Computed values

compound & space group & theory & compression modulus [GPa] \\
\hline
Bi$_{2}$CuO$_{4}$ (copper bismuth oxide) & P4/ncc & r2SCAN meta-GGA & 61 \\
chromium titanium sulfide CrTi$_{3}$S$_{6}$ & R$\bar{3}$ & r2SCAN meta-GGA & 65 \\
La-Ag-Zn compound La$_{2}$Ag$_{3}$Zn & Cm & r2SCAN meta-GGA & 59 \\
CePd2Ga3 & P6/mmm & r2SCAN meta-GGA & 112 \\
Be$_{2}$Ge$_{2}$Sb$_{3}$P & C2 & r2SCAN meta-GGA & 64 \\
Sr3UO6 & P21/c & r2SCAN meta-GGA & 102 \\
AgGaGeS4 & P1 & r2SCAN meta-GGA & 34 \\
potassium cadmium arsenide KCdAs & P4/nmm & r2SCAN meta-GGA & 30 \\